Calculations on one impact of a neutral 25 eV Ar atom on Cl-modified Si(100) (10.2 Cl nm⁻² added to the bare p(2×2) buckled-dimer reconstruction) (target at 0 K, bombarded at normal incidence, line of incidence 1.95 Å from Cl (1.1 Å below the surface) and 1.75 Å from Si (4.3 Å below), depth zero at the highest host atom, negative on the vacuum side) with r²SCAN molecular dynamics (remark: one trajectory, not a mean) yield a kinetic energy carried by the projectile 39.2 fs into the trajectory of 18.79 eV, a kinetic energy carried by the projectile 46.1 fs into the trajectory of 17.47 eV, a kinetic energy carried by the projectile 68.2 fs into the trajectory of 4.83 eV, a kinetic energy carried by the projectile 76.8 fs into the trajectory of 1.62 eV, a kinetic energy carried by the projectile 233.4 fs into the trajectory of 0.40 eV and a kinetic energy carried by the projectile 380.4 fs into the trajectory of 2.21 eV.